Calculated properties

[PET-OMat-S (machine-learned potential)] trigonal Al2MoO6 (P-31m, no. 162): elastic constant C44 = 198.8 GPa, Poisson's ratio (Hill) = 0.216, longitudinal acoustic velocity (polycrystalline average) = 9.613 km s⁻¹, polycrystalline shear wave velocity = 5.786 km s⁻¹, Debye temperature from elastic wave velocities = 898.0 K
[PW91] hexagonal SnGe (P63mc, no. 186), -2.4% axial strain in the [0001] direction: volume per atom = 29.3 Å³ per atom
[HSE06] orthorhombic PbSiO4 (Cmmm, no. 65), same cell size and shape as HfSiO4: calculated bandgap = 2.08 eV
[PBEsol] InGa5Sc2N8 (P-42m): bulk modulus K = 167 GPa
[PET-OMAD-S (machine-learned potential)] hexagonal GeS (P63mc, no. 186) (remark: doubtful: it includes the strain energy of another functional's geometry): ΔE relative to the B1 phase = 151.5 meV per atom
[PBEsol] tetragonal HfVO4 (P4/mmm, no. 123), under 9 GPa pressure: total magnetic moment per atom = 0.17 Bohr magnetons per atom
[r²SCAN] rhombohedral InGa4Sb5 (R3m, no. 160), same cell size and shape as InAl4Sb5: mean nearest-neighbour (NN) spacing = 2.684 angstrom, average Ga-site bond length (4 nearest neighbors) = 2.690 angstrom
[PBEsol] hexagonal KAs4O6I (P6/mmm, no. 191): elastic constant C33 = 27.44 GPa, elastic constant C44 = 2.22 GPa, Poisson's ratio (Hill) = 0.314
[WC] tetragonal La2HgGeO6 (P4/mmm, no. 123): density of states within about 0.2 eV of the Fermi energy = 0.221 states/eV per atom
[r²SCAN] monoclinic Ru3IrO8 (C2/m, no. 12): shortest Ru–neighbor distance in the first coordination shell = 1.938 angstrom, longest Ru–X distance (X = first-shell neighbor) = 1.995 angstrom
[r²SCAN] orthorhombic W3MoSe8 (Imm2, no. 44), +3% axial strain in the [001] direction: directionally averaged hole effective mass (harmonic mean) = 0.820 m_e
[revPBE] orthorhombic TaNb2 (Fmmm, no. 69), -2.4% isotropic strain within the (001) plane: density of states within about 0.2 eV of the Fermi energy = 1.460 states/eV per atom, mean Fermi speed = 4.582 10⁵ m/s
[PBE+D3] trigonal InGa7Se8 (P3m1, no. 156): directionally averaged hole effective mass (harmonic mean) = 0.251 m_e
[SevenNet-0 (machine-learned potential)] Na2PrTe2F (Cmmm): bulk modulus K = 29 GPa
[AM05] cubic BaTiO3 (Pm-3m, no. 221): calculated direct gap E_g,dir = 1.815 eV [experiment: band gap = 3.41 eV (thermal gap from high-temperature equilibrium conductivity (above 600 C), conductivity minimum vs PO2)]
[r²SCAN] orthorhombic CoNiPAs (Pmm2, no. 25), under 16 GPa pressure: volume per atom = 11.9 Å³ per atom